At the r2SCAN+rVV10 level, ordered CdTe0.8S0.2 in I-4, #82 shows a modulus of elasticity in shear of 14 GPa and an elastic modulus (E) of 38 GPa.
At the r²SCAN level, Mg3Hf2Ni2 in Cmmm, #65 shows a modulus of elasticity in shear of 43 GPa and an elastic modulus (E) of 107 GPa.
At the r²SCAN level, aragonite (CaCO3) shows a calculated smallest valence-to-conduction band separation at the same k-point of 4.90 eV.
At the r²SCAN level, RhPd3 in I4/mmm shows a modulus of elasticity in shear of 85 GPa and an elastic modulus (E) of 224 GPa.